DFT results

CdCrPuO₆ [P3̄1c] by DFT-r2SCAN → V/N 12.6 A^3/atom
Ca₂Cu₄SnSb₃ [P4̄m2] by DFT-r2SCAN → mean Bader atomic volume of calcium 15.0 Å^3, mean Bader atomic volume of copper 16.9 Å^3, mean Bader atomic volume of tin 25.6 Å^3, mean Bader atomic volume of antimony 29.8 Å^3
Ag₄Zn [Immm] by DFT-r2SCAN → CIELAB lightness 94, a* coordinate in CIELAB color space 0.00, colour coordinate b* 7, metric chroma C*_ab 7
Cs₂TlZrOF₅ [I4mm] by r2SCAN shifted to the HSE06 gap → refractive index extrapolated to infinite wavelength 1.66, optical dielectric constant 2.75, index of refraction n for 589 nm light 1.68, birefringence in the long-wavelength limit 0.101, birefringence Δn at 589 nm 0.111, constringence 40
K₂ReS₄ [P2₁/m] by r2SCAN+rVV10 → plasma frequency 0.90 eV, Fermi velocity v_F (rms) 1.45 ×10⁵ m/s, ρλ 94.6 ×10⁻¹⁶ Ω m², minimum plasma frequency 0.61 eV, maximum plasma frequency 1.19 eV, best-axis ρλ 59.1 ×10⁻¹⁶ Ω m²
Sr₂SnBi₂ [P4/mbm] by r2SCAN+rVV10 → CIELAB lightness 73, a* coordinate in CIELAB color space -1, colour coordinate b* 2, metric chroma C*_ab 3
Rb₄AuCl₃ [Cmmm] by r2SCAN+rVV10 → mean Bader atomic volume of rubidium 28.9 Å^3, mean Bader atomic volume of gold 49.9 Å^3, mean Bader atomic volume of chlorine 40.5 Å^3
BaAg₂SiSe₂S₂ [C2] by r2SCAN+rVV10 → zz component of the Ba electric-field-gradient tensor in its principal axis system -3.49 ×10²¹ V/m², EFG asymmetry (Ba) 0.45, magnitude of the Ba quadrupole coupling constant 19.9 MHz, highest pure quadrupole resonance frequency of barium 10.3 MHz, zz component of the Si electric-field-gradient tensor in its principal axis system -1.23 ×10²¹ V/m², EFG asymmetry (Si) 0.01
CaLa₉Y₂ [P4/mmm] by DFT-r2SCAN → net spin moment 0.00 Bohr magnetons per atom
La₂Fe₂O₅S₂ [C2/m] by DFT-r2SCAN → E_above_hull 166 meV atom⁻¹, crystal binding energy relative to isolated atoms 5.62 eV/atom, calculated density 4.72 g/cm³
Y₂HfIr₄Ge₃ [P4̄m2] by DFT-r2SCAN → spectral position of the reflectivity minimum 570 nm, reflectivity at the dip 42 %
C10H10F2O4S2 [P-1] by r2SCAN+rVV10 → V/N 9.8 A^3/atom